First-principles data

According to ωB97M-V/SMD//B3LYP-D4, the cleavage of the Si–O bond in Si(C₂H₅)(CH₃)₂-OSiH₃ (a model cluster for a silylated oxide or low-k dielectric) by aqueous OH⁻ (associative pathway, 3 additional explicit waters, etchant concentration 1 mol/L) (remark: this method missed its lab check) has an electronic energy of the reactant complex relative to the separated reactants of -28.6 kJ/mol, an electronic energy of the first transition state relative to the separated reactants (Si-O forms) of 1.2 kJ/mol, an electronic energy of the intermediate relative to the separated reactants (adduct) of -10.0 kJ/mol, an electronic energy of the second transition state relative to the separated reactants (Si-O breaks) of -9.0 kJ/mol and an electronic energy of the product complex relative to the separated reactants of -65.2 kJ/mol.
At the optB88-vdW//rev-vdW-DF2 level, the reaction Ru(EtCp)2* → Ru(EtCp)* + (EtCp)* on Ru(10-15) precovered with 5.9 O per nm² (simulation cell of 1.69 nm² in the surface plane) (remark: the same calculation in rev-vdW-DF2 missed its lab check on clean surfaces' barriers; the layer rearranges into a higher form than its reference, and a lower one may exist; an adsorbate's ring lies on the surface, and has nearly left its metal; an adsorbed state may be short-lived; the search may have missed a lower arrangement of the layer) shows an activation barrier from the adsorbed reactant of 0.42 eV.
According to r²SCAN ΔSCF on r²SCAN+rVV10 geometries, an I atom (in H2ISi; bonded to Si, and to Ti of the surface) of reacted SiH2I2 (split into H2ISi (on O and Ti) and I (on Ti)) on TiO₂(101) (anatase, clean surface) (adsorbed at an areal density of 0.86/nm²) (remark: its lab check passed, but had no case like this; other products may be lower) has a core-level I 3d5/2 binding energy (from the vacuum level of the adsorbate-free surface, calibrated to one measured line) of 625.63 eV.
According to PBE0-D3(BJ)/SMD//B3LYP-D4 with no outer waters, the aqueous conversion of [YBr(H2O)7]²⁺ (square antiprismatic, singlet) to [YBr(H2O)6]²⁺ (capped octahedral, singlet) (balanced with H2O(l)) (remark: not checked against measurements) has a standard Gibbs energy change at 25 °C of 7.3 kJ/mol.
According to RPBE, Sn_3/O-TiN(111) (full O layer on the next N sites) (without surface reaction) (remark: the same calculation in r2SCAN+rVV10 missed its lab check; an idealized termination) has an energy of the heaped or upright form less the flat-lying form of 0.64 eV.
According to RPBE//rev-vdW-DF2, the reaction Rh(acac)(cod)* + O* → Rh(acac)* + cyclo[CH(O)CH2CH2CHCHCH2CH2CH]* on Rh(111) precovered with 7.6 O per nm² (1.57 nm² cell, acac: acetylacetonate, cod: 1,5-cyclooctadiene) (remark: the layer rearranges into a higher form than its reference, and a lower one may exist; the layer has a lower arrangement that the search missed; the barrier may be too high, as the path starts above the reactants' lowest state; the search may have missed a lower arrangement of the layer; the barrier may be too low, as DFT didn't follow the whole path; DFT didn't follow the whole path) has an activation barrier from the separately adsorbed reactants of 4.76 eV.
According to rev-vdW-DF2 on r²SCAN+rVV10 geometries, one P atom on free-standing monolayer 1H-WSe2 with two Se vacancies, one in each face and as close as they can be (where it lands) has a net spin moment of 1 μB.
At the optB88-vdW//rev-vdW-DF2 level, SiH₂Cl₂* on acac-precovered Si-terminated CoSi₂(111) (3.4 acac per nm²) (1.49 nm² cell, acac: acetylacetonate) (remark: the same calculation in rev-vdW-DF2 missed its lab check on clean surfaces; the surface itself rearranges; the layer rearranges into a lower form than its reference; an adsorbed state may be short-lived; the layer has a lower arrangement that the search missed; the clean surface's cell may differ in width) shows a change in adsorption energy from the clean surface (positive if weaker) of 0.09 eV.